[PET-OMat-S (machine-learned potential)] La5InTe4 [I4/m], S substituting for Te, 1 in 16: ΔE_sub = -0.74 eV
[r²SCAN+D4] (100)-oriented Rb2KOCl surface [Cmcm, no. 63], 8.2 Å thick: ionisation energy = 1.69 eV